Simulation summary

1. titanium digermanide in Cmcm: GGA-PBEsol formation energy -0.50 eV per atom
2. Al8O7Cl8 in Cmm2: rev-vdW-DF2 formation energy -2.36 eV per atom
3. cadmium niobate in Ima2: GGA-PBEsol formation energy -2.15 eV per atom
4. ZnWN2 in P6_3/mmc: r2SCAN meta-GGA formation energy -0.41 eV per atom